Calculated properties

Ni₃Au (space group Pm3̄m, #221) by MACE-MPA-0 (machine-learned potential) -> Hill-averaged shear modulus GH 75.77 GPa, isotropic Young's modulus in the Voigt–Reuss–Hill (VRH) scheme 198.4 GPa, C11 234.2 GPa, C12 142.8 GPa, C44 106.3 GPa, ν (Hill average) 0.309
ScGaN₂ (space group P4/mmm, #123) by LDA -> Hill-averaged shear modulus GH 152.1 GPa, isotropic Young's modulus in the Voigt–Reuss–Hill (VRH) scheme 371.4 GPa, C11 456.7 GPa, C12 83.79 GPa, C13 135.3 GPa, C33 373.6 GPa
Ti₃Pd₄NiSi₈ (space group Pm, #6) by PET-OMat-S (machine-learned potential) -> Hill-averaged shear modulus GH 40.29 GPa, isotropic Young's modulus in the Voigt–Reuss–Hill (VRH) scheme 110.4 GPa, ν (Hill average) 0.370, polycrystalline longitudinal sound velocity 5.681 km/s, transverse sound velocity vt of the polycrystalline aggregate 2.582 km/s, elastic-constant Debye temperature TD 354.2 K
Sn₂SSe (space group R3̄m, #166) by vdW-DF-cx -> Hill-averaged shear modulus GH 31.22 GPa, isotropic Young's modulus in the Voigt–Reuss–Hill (VRH) scheme 78.59 GPa, C11 95.37 GPa, C12 26.85 GPa, C13 41.93 GPa, C33 76.78 GPa
Mg₆SnO₇ (space group R3̄m, #166) by MACE-MPA-0 (machine-learned potential) -> Hill-averaged shear modulus GH 60.12 GPa, isotropic Young's modulus in the Voigt–Reuss–Hill (VRH) scheme 157.8 GPa, C11 265.8 GPa, C12 87.04 GPa, C13 64.78 GPa, C33 298.6 GPa
Sc₂BiAlO₆ (space group R3, #146) by MACE-MPA-0+D3(BJ) (machine-learned potential) -> Hill-averaged shear modulus GH 62.43 GPa, isotropic Young's modulus in the Voigt–Reuss–Hill (VRH) scheme 165.7 GPa, C11 266.8 GPa, C12 137.9 GPa, C13 106.3 GPa, C33 219.6 GPa
SnSi₂ (space group Imma, #74), lattice parameters set to GeSi₂ values by PBEsol -> Hill-averaged shear modulus GH 29.84 GPa, isotropic Young's modulus in the Voigt–Reuss–Hill (VRH) scheme 83.02 GPa
Zr₇V (space group P6̄m2, #187) by PET-OMat-S (machine-learned potential) -> Hill-averaged shear modulus GH 21.61 GPa, isotropic Young's modulus in the Voigt–Reuss–Hill (VRH) scheme 60.19 GPa, C11 114.9 GPa, C12 91.48 GPa, C13 66.71 GPa, C33 161.7 GPa
In₃PSb₂ (space group Cmcm, #63) by MACE-MPA-0 (machine-learned potential) -> Hill-averaged shear modulus GH 16.63 GPa, isotropic Young's modulus in the Voigt–Reuss–Hill (VRH) scheme 43.93 GPa, ν (Hill average) 0.321, polycrystalline longitudinal sound velocity 3.117 km/s, transverse sound velocity vt of the polycrystalline aggregate 1.601 km/s, elastic-constant Debye temperature TD 179.3 K
MgTaO3 (space group Pm-3m) by SevenNet-0 (machine-learned potential) -> Hill-averaged shear modulus GH 32.85 GPa, isotropic Young's modulus in the Voigt–Reuss–Hill (VRH) scheme 93.39 GPa, C11 359.6 GPa, C12 117.4 GPa, C44 7.85 GPa, ν (Hill average) 0.421
CoFePt₆ (space group I4/mmm, #139) by MACE-MPA-0 (machine-learned potential) -> Hill-averaged shear modulus GH 96.21 GPa, isotropic Young's modulus in the Voigt–Reuss–Hill (VRH) scheme 255.8 GPa, highest Γ-point phonon frequency of the simulation cell 214.0 cm⁻¹, ν (Hill average) 0.329, polycrystalline longitudinal sound velocity 4.582 km/s, transverse sound velocity vt of the polycrystalline aggregate 2.312 km/s
zinc-blende CuCl (space group F4̄3m, #216), initial structure: zinc blende by PBEsol -> Hill-averaged shear modulus GH 11.08 GPa, isotropic Young's modulus in the Voigt–Reuss–Hill (VRH) scheme 31.40 GPa, E − EWZ -0.72 meV per atom, ν (Hill average) 0.417, polycrystalline longitudinal sound velocity 4.192 km/s; vs experiment: shear modulus = 8.9 GPa, Young's modulus = 24.8 GPa, Poisson's ratio = 0.396 (zincblende, Hill average from single-crystal stiffnesses, ultrasonic pulse), longitudinal speed of sound = 3.512 km/s (zincblende, Hill average from single-crystal stiffnesses, ultrasonic pulse)
LaScB2Te6 (space group R-3) by MACE-MPA-0 (machine-learned potential) (remark: doubtful: it relaxed to a cell whose proportions differ from the given one's by over 8%) -> Hill-averaged shear modulus GH 11.14 GPa, isotropic Young's modulus in the Voigt–Reuss–Hill (VRH) scheme 29.00 GPa, C11 55.76 GPa, C12 24.61 GPa, C13 18.39 GPa, C33 20.57 GPa
CaCdBr₄ (space group C2/m, #12), lattice parameters set to CaCdCl₄ values by PBE+D3(BJ) -> Hill-averaged shear modulus GH 15.44 GPa, isotropic Young's modulus in the Voigt–Reuss–Hill (VRH) scheme 41.81 GPa
SrSe₂ (space group I4/mcm, #140) by PBEsol -> Hill-averaged shear modulus GH 26.19 GPa, isotropic Young's modulus in the Voigt–Reuss–Hill (VRH) scheme 66.17 GPa, C11 73.49 GPa, C12 49.24 GPa, C13 25.00 GPa
CoNiAu2Sn4 (space group C2/m) by SevenNet-l3i5 (machine-learned potential) -> Hill-averaged shear modulus GH 24.32 GPa, isotropic Young's modulus in the Voigt–Reuss–Hill (VRH) scheme 67.16 GPa, ν (Hill average) 0.381, polycrystalline longitudinal sound velocity 3.525 km/s, transverse sound velocity vt of the polycrystalline aggregate 1.547 km/s, elastic-constant Debye temperature TD 191.1 K